## low-density amorphous InGaZnO₄ (4.75 g/cm³), In atom (bonded to 5 O; 2.36 Å from the defect) at an O vacancy holding one H (charge +1; as H on metal; the missing O was bonded to 2 In and 1 Ga; nearest metals Ga at 1.8 Å, In at 2.3 Å, In at 2.4 Å, Ga at 3.3 Å and Zn at 3.4 Å)
r²SCAN results
remark: such values missed their lab check, which had only other elements; a learned potential made the glass
¹¹⁵In quadrupolar coupling constant C_Q: -212 MHz
EFG asymmetry parameter η: 0.45